Computed values

We ran WC on Mn3Ge (111) [Pm-3m, cubic] (film thickness 8.3 Å) and found that its total magnetic moment per atom is 1.43 μB/atom.
When the (100) surface of MnSeO3 [Pnma] (9.0 Å film) is calculated with r²SCAN (remark: not the ground state), the total magnetic moment per atom is 1.00 μB/atom.